First-principles data

stannite copper cadmium germanium selenide in I-42m, tetragonal
functional: r²SCAN + SOC
remark: The undoped crystal's own electrons and holes change the coefficient by 10 μV/K or more up to 10¹⁹ per cm³ at 300 K, up to 10¹⁹ at 600 K and up to 10²⁰ at 900 K, and the second set's often at heavier doping and lower temperature too. Those values, of which some even have their sign reversed, hang on the gap, and on giving electrons and holes the same relaxation time. r2SCAN usually makes a gap too narrow. HSE06 gives these bands a gap of 0.82 eV
undoped thermopower at room temperature with ∇T along a: -150 μV K⁻¹
undoped thermopower at 600 K with ∇T along a: -88 μV K⁻¹
undoped thermopower at 900 K with ∇T along a: -70 μV K⁻¹
c-axis Seebeck coefficient α_c (undoped, T = 300 K): -160 μV K⁻¹
c-axis Seebeck coefficient α_c (undoped, T = 600 K): -101 μV K⁻¹
c-axis Seebeck coefficient α_c (undoped, T = 900 K): -83 μV K⁻¹

CuTaF6 in R-3
functional: r²SCAN + SOC
remark: The undoped crystal's own electrons and holes change the coefficient by 10 μV/K or more up to 10¹⁹ per cm³ at 900 K, and the second set's often at heavier doping and lower temperature too. Those values hang on the gap, and on giving electrons and holes the same relaxation time. r2SCAN usually makes a gap too narrow. HSE06 gives these bands a gap of 2.69 eV; The holes are so heavy that they may hop rather than move in bands, which the calculation assumes
intrinsic Seebeck coefficient at 600 K: 328 μV K⁻¹
intrinsic Seebeck coefficient at 900 K: 228 μV K⁻¹

Ag6MgF8 in R-3
functional: r²SCAN + SOC
remark: The undoped crystal's own electrons and holes change the coefficient by 10 μV/K or more up to 10¹⁸ per cm³ at 600 K and up to 10²⁰ at 900 K, and the second set's often at heavier doping and lower temperature too. Those values, of which some even have their sign reversed, hang on the gap, and on giving electrons and holes the same relaxation time. r2SCAN usually makes a gap too narrow. HSE06 gives these bands a gap of 2.28 eV; The holes are so heavy that they may hop rather than move in bands, which the calculation assumes
undoped thermopower at 600 K with ∇T along a: -762 μV K⁻¹
undoped thermopower at 900 K with ∇T along a: -509 μV K⁻¹
c-axis Seebeck coefficient α_c (undoped, T = 600 K): -764 μV K⁻¹
c-axis Seebeck coefficient α_c (undoped, T = 900 K): -511 μV K⁻¹

CuAu-type copper indium telluride
functional: r²SCAN + SOC
remark: The undoped crystal's own electrons and holes change the coefficient by 10 μV/K or more up to 10¹⁸ per cm³ at 300 K, up to 10¹⁹ at 600 K and up to 10²⁰ at 900 K, and the second set's often at heavier doping and lower temperature too. Those values, of which some even have their sign reversed, hang on the gap, and on giving electrons and holes the same relaxation time. r2SCAN usually makes a gap too narrow. HSE06 gives these bands a gap of 0.63 eV
undoped thermopower at room temperature with ∇T along a: -262 μV K⁻¹
undoped thermopower at 600 K with ∇T along a: -157 μV K⁻¹
undoped thermopower at 900 K with ∇T along a: -122 μV K⁻¹
c-axis Seebeck coefficient α_c (undoped, T = 300 K): -239 μV K⁻¹
c-axis Seebeck coefficient α_c (undoped, T = 600 K): -134 μV K⁻¹
c-axis Seebeck coefficient α_c (undoped, T = 900 K): -103 μV K⁻¹

Ga2Se5 in C2/m, monoclinic
functional: r²SCAN + SOC
intrinsic S(900 K) along the σ_max axis: -443 μV K⁻¹
S (undoped, second-best conducting axis, 900 K): -370 μV K⁻¹
Seebeck coeff. (intrinsic, 3rd most conductive direction, 900 K): -91 μV K⁻¹

IrPTe in Pbca
functional: r²SCAN + SOC
remark: The undoped crystal's own electrons and holes change the coefficient by 10 μV/K or more up to 10¹⁸ per cm³ at 900 K, and the second set's often at heavier doping and lower temperature too. Those values hang on the gap, and on giving electrons and holes the same relaxation time. r2SCAN usually makes a gap too narrow. HSE06 gives these bands a gap of 1.54 eV
intrinsic Seebeck coefficient at 600 K: -86 μV K⁻¹
intrinsic Seebeck coefficient at 900 K: -62 μV K⁻¹

Zn2GeSiAs4 in I-42m, tetragonal
functional: HSE06 + SOC
intrinsic Seebeck coefficient at room temperature: -217 μV K⁻¹
intrinsic Seebeck coefficient at 600 K: -151 μV K⁻¹
intrinsic Seebeck coefficient at 900 K: -107 μV K⁻¹

YPS in Pnma, orthorhombic
functional: r²SCAN + SOC
remark: The undoped crystal's own electrons and holes change the coefficient by 10 μV/K or more up to 10¹⁹ per cm³ at 600 K and up to 10²⁰ at 900 K, and the second set's often at heavier doping and lower temperature too. Those values, of which some even have their sign reversed, hang on the gap, and on giving electrons and holes the same relaxation time. r2SCAN usually makes a gap too narrow. HSE06 gives these bands a gap of 0.89 eV
intrinsic Seebeck coefficient at room temperature: -554 μV K⁻¹
intrinsic Seebeck coefficient at 600 K: -335 μV K⁻¹
intrinsic Seebeck coefficient at 900 K: -255 μV K⁻¹

ScSb3S6 in P21/m
functional: HSE06 + SOC
intrinsic S(900 K) along the σ_max axis: 32 μV K⁻¹
S (undoped, second-best conducting axis, 900 K): -568 μV K⁻¹
Seebeck coeff. (intrinsic, 3rd most conductive direction, 900 K): 282 μV K⁻¹

TmMgGa in P-62m
functional: r²SCAN + SOC
remark: The undoped crystal's own electrons and holes change the coefficient by 10 μV/K or more up to 10²⁰ per cm³ at 300 K, up to 10²¹ at 600 K and up to 10²¹ at 900 K, and the second set's often at heavier doping and lower temperature too. Those values, of which some even have their sign reversed, hang on the overlap, and on giving electrons and holes the same relaxation time. r2SCAN can close a real gap. In the DFT code and without spin-orbit coupling, HSE06 gives these bands no gap
undoped thermopower at room temperature with ∇T along a: -10 μV K⁻¹
undoped thermopower at 600 K with ∇T along a: -26 μV K⁻¹
undoped thermopower at 900 K with ∇T along a: -37 μV K⁻¹
c-axis Seebeck coefficient α_c (undoped, T = 300 K): -24 μV K⁻¹
c-axis Seebeck coefficient α_c (undoped, T = 600 K): -41 μV K⁻¹
c-axis Seebeck coefficient α_c (undoped, T = 900 K): -39 μV K⁻¹

TiRuRhAl in F-43m, cubic
functional: HSE06 + SOC
intrinsic Seebeck coefficient at room temperature: 50 μV K⁻¹
intrinsic Seebeck coefficient at 600 K: 36 μV K⁻¹
intrinsic Seebeck coefficient at 900 K: 47 μV K⁻¹

KYTe2 in R-3m, rhombohedral
functional: r²SCAN + SOC
undoped thermopower at 900 K with ∇T along a: 23 μV K⁻¹
c-axis Seebeck coefficient α_c (undoped, T = 900 K): -554 μV K⁻¹